Simulation summary

When La4SeSO12 in C2, no. 5 is calculated with MACE-MPA-0+D3(BJ) (machine-learned potential), the transverse wave speed c_T in a polycrystalline solid is 2.673 km/s and the Debye temperature derived from elastic moduli is 370.9 K.
We ran MACE-MPA-0 (machine-learned potential) on ordered Zn0.5Cd0.5Ga2O4 in F-43m, no. 216 and found that its transverse wave speed c_T in a polycrystalline solid is 3.139 km/s and its Debye temperature derived from elastic moduli is 466.3 K.
We ran r2SCAN meta-GGA on ordered Ge0.5SnSi1.5N4 in Pm, no. 6 and found that its transverse wave speed c_T in a polycrystalline solid is 3.851 km/s and its Debye temperature derived from elastic moduli is 552.6 K.
When ordered CdS0.25Te0.5Se0.25 in Pmm2, no. 25 is calculated with PET-OMat-S+D3(BJ) (machine-learned potential), the transverse wave speed c_T in a polycrystalline solid is 1.546 km/s and the Debye temperature derived from elastic moduli is 165.8 K.
We ran PET-MAD-S 1.6 (machine-learned potential) on SnSi2N4 in Pm, no. 6 and found that its transverse wave speed c_T in a polycrystalline solid is 4.198 km/s and its Debye temperature derived from elastic moduli is 606.9 K.
We ran MACE-MPA-0 (machine-learned potential) on ordered MgH2Mo0.5W0.5O5 in P1, no. 1 and found that its transverse wave speed c_T in a polycrystalline solid is 2.739 km/s and its Debye temperature derived from elastic moduli is 391.1 K.
We ran GFN1-xTB (tight binding) on ordered Sn0.125Si0.375Ge0.5 in P-43m, no. 215 and found that its transverse wave speed c_T in a polycrystalline solid is 2.755 km/s and its Debye temperature derived from elastic moduli is 317.7 K.
When Mg6SiSnGe in Imm2, no. 44 is calculated with MACE-MPA-0+D3(BJ) (machine-learned potential), the transverse wave speed c_T in a polycrystalline solid is 3.163 km/s and the Debye temperature derived from elastic moduli is 373.9 K.
We ran MACE-MPA-0 (machine-learned potential) on the tantalum niobium vanadium nitride Ta2Nb3VN6 in P3, no. 143 and found that its transverse wave speed c_T in a polycrystalline solid is 2.919 km/s and its Debye temperature derived from elastic moduli is 438.2 K.
When Hg3BiSbS2Cl8 in Cm, no. 8 is calculated with r2SCAN+D3(BJ), the transverse wave speed c_T in a polycrystalline solid is 1.457 km/s and the Debye temperature derived from elastic moduli is 162.8 K.
When Hf2ZrC2N in P2/m, no. 10 is calculated with PET-OMat-S (machine-learned potential), the transverse wave speed c_T in a polycrystalline solid is 3.968 km/s and the Debye temperature derived from elastic moduli is 563.7 K.
When Cs3Rb5Pb2Cl12 in R32 is calculated with PET-MAD-S 1.6+D3(BJ) (machine-learned potential), the transverse wave speed c_T in a polycrystalline solid is 1.579 km/s and the Debye temperature derived from elastic moduli is 160.3 K.
When ordered Sn0.125Ge0.125Si0.75O2 in C2/m, no. 12 is calculated with rigid-ion Morse (force field), the transverse wave speed c_T in a polycrystalline solid is 5.360 km/s and the Debye temperature derived from elastic moduli is 860.1 K.
When MgZn2CdO4 in Pm is calculated with MACE-MPA-0 (machine-learned potential), the transverse wave speed c_T in a polycrystalline solid is 2.359 km/s and the Debye temperature derived from elastic moduli is 328.1 K.
When ordered Si0.125Ge0.875 in P-43m, no. 215 is calculated with AM05, the transverse wave speed c_T in a polycrystalline solid is 3.176 km/s and the Debye temperature derived from elastic moduli is 368.8 K.
We ran SevenNet-0 (machine-learned potential) on ordered Hf0.25Zr0.75N in Pm-3m, no. 221 and found that its transverse wave speed c_T in a polycrystalline solid is 3.408 km/s and its Debye temperature derived from elastic moduli is 495.0 K.
When YScTaNbO8 in C2, no. 5 is calculated with SevenNet-0 (machine-learned potential), the transverse wave speed c_T in a polycrystalline solid is 3.019 km/s and the Debye temperature derived from elastic moduli is 439.9 K.
We ran PET-OMat-S (machine-learned potential) on the zirconium scandium gallium telluride Zr5ScGaTe2 in Amm2, no. 38 and found that its transverse wave speed c_T in a polycrystalline solid is 2.641 km/s and its Debye temperature derived from elastic moduli is 313.5 K.
When ordered Al0.5Ga0.5P0.5As0.5 in Pm, no. 6 is calculated with PET-OMAD-S (machine-learned potential), the transverse wave speed c_T in a polycrystalline solid is 3.192 km/s and the Debye temperature derived from elastic moduli is 380.2 K.
When SnSi3S8 in C2 is calculated with PET-OMAD-S (machine-learned potential), the transverse wave speed c_T in a polycrystalline solid is 2.048 km/s and the Debye temperature derived from elastic moduli is 236.6 K.
When intermetallic MnFe3 in Pm-3m, no. 221 is calculated with DFT (PBEsol) (remark: doubtful), the transverse wave speed c_T in a polycrystalline solid is 4.357 km/s, the Debye temperature derived from elastic moduli is 670.5 K and the ω_max(Γ) of the simulation cell is 206.0 1/cm.
We ran MACE-MPA-0 (machine-learned potential) on the calcium magnesium tungsten oxide CaMg5W2O12 in P-1, no. 2 and found that its transverse wave speed c_T in a polycrystalline solid is 3.595 km/s and its Debye temperature derived from elastic moduli is 529.8 K.
When Si4GeC3 in P-43m is calculated with PET-OMat-S (machine-learned potential), the transverse wave speed c_T in a polycrystalline solid is 5.643 km/s and the Debye temperature derived from elastic moduli is 792.1 K.
When ordered SnS1.5Te0.25Se0.25 in R3m, no. 160 is calculated with MACE-MPA-0+D3(BJ) (machine-learned potential), the transverse wave speed c_T in a polycrystalline solid is 2.256 km/s and the Debye temperature derived from elastic moduli is 258.1 K.